Within r²SCAN, ScIn2N3 (space group P-3m1) is found to have a hole mass (harmonic mean over directions) of 0.429 m_e.
Within r2SCAN+D3(BJ), a sheet of Re2SeTe3 (space group P-1) (1 layer) is found to have a hole mass (harmonic mean over directions) of 0.873 m_e.
Within rVV10, a two-dimensional crystal of α-ZrI2 (space group P21/m) (4 ML) (remark: doubtful: the gap is so narrow that the bands may be inverted) is found to have a hole mass (harmonic mean over directions) of 0.795 m_e.
Within rVV10, a two-dimensional crystal of BiSbSe3 (space group Pmn21) (2 ML) is found to have a hole mass (harmonic mean over directions) of 0.694 m_e.
Within PBEsol, Pb3ZnSTe2Se (space group Pm) is found to have a hole mass (harmonic mean over directions) of 0.229 m_e, a shear modulus (Hill average) of 15.69 GPa, a Young's modulus (Hill average) of 40.44 GPa, a highest zone-centre vibration of the computed cell of 218.0 cm⁻¹, an energy of mixing from Pb3ZnSTe3 and Pb3ZnSSe3 in the Amm2 structure of 12.49 meV/atom and a Poisson's ratio (Hill average) of 0.289.
Within PBEsol, HgP2 (space group P43212) is found to have a hole mass (harmonic mean over directions) of 0.453 m_e, a shear modulus (Hill average) of 32.66 GPa, a Young's modulus (Hill average) of 84.21 GPa, an elastic constant C11 of 94.52 GPa and an elastic constant C12 of 47.85 GPa.
Mg4As7P (space group P1) was studied in GLLB-SC (remark: doubtful), where its hole mass (harmonic mean over directions) equals 0.999 m_e.
Mg2GeSe4 (space group I-42m) was studied in LAK, where its hole mass (harmonic mean over directions) equals 1.448 m_e.
MgSiPAs (space group I212121) was studied in MN12-SX, where its hole mass (harmonic mean over directions) equals 0.346 m_e.
Ga2Se5 (space group I4/m) was studied in HLE17 (remark: doubtful), where its hole mass (harmonic mean over directions) equals 0.934 m_e.
Al5As4P (space group I-4) was studied in HSE06, where its hole mass (harmonic mean over directions) equals 0.274 m_e.
Within PBEsol, Ga2Al2TeSe5 (space group P1) is found to have a hole mass (harmonic mean over directions) of 0.323 m_e and an energy of mixing from GaAlTe3 and GaAlSe3 in the Cc structure of 10.36 meV/atom.
Within rVV10, HfTiS4 (space group C2/m) (remark: doubtful: the gap is so narrow that the bands may be inverted) is found to have a hole mass (harmonic mean over directions) of 0.594 m_e.
SnHfSe3 (space group P21/m) was studied in TASK, where its hole mass (harmonic mean over directions) equals 0.359 m_e.
A sheet of V2CdCl6 (space group C2/m) (2 layers) was studied in r2SCAN+rVV10 (remark: not the ground state; doubtful), where its hole mass (harmonic mean over directions) equals 4.412 m_e.
Within r²SCAN, CsKS (space group P4/nmm) is found to have a hole mass (harmonic mean over directions) of 1.851 m_e.
Within optB88-vdW, RbTlIn2I2Cl2 (space group P2/m) (remark: doubtful) is found to have a hole mass (harmonic mean over directions) of 0.400 m_e.
Within optPBE-vdW, K2LaReN4 (space group I-4) is found to have a hole mass (harmonic mean over directions) of 2.600 m_e.
Within rVV10, a sheet of RhTeCl (space group C2/m) (1 layer) (remark: doubtful) is found to have a hole mass (harmonic mean over directions) of 5.523 m_e.
Al3VO6 (space group Cm) was studied in r²SCAN (remark: doubtful), where its hole mass (harmonic mean over directions) equals 2.318 m_e.
Pb2Cd2S3Te (space group Cm) was studied in PBEsol, where its hole mass (harmonic mean over directions) equals 0.458 m_e, its shear modulus (Hill average) equals 18.59 GPa, its Young's modulus (Hill average) equals 50.07 GPa, its Poisson's ratio (Hill average) equals 0.347 and its longitudinal speed of sound in a polycrystal equals 3.305 km/s.
Hg2Zn3S5 (space group Imm2) was studied in r²SCAN, where its hole mass (harmonic mean over directions) equals 0.724 m_e.
Within r²SCAN, GaAl4P4As (space group Imm2) is found to have a hole mass (harmonic mean over directions) of 0.387 m_e.
Within HSE06, a two-dimensional crystal of CoTeMoO6 (space group P21212) (layer count 1) (remark: not the ground state) is found to have a hole mass (harmonic mean over directions) of 4.517 m_e and a largest spin moment on one atom of 2.703 μB.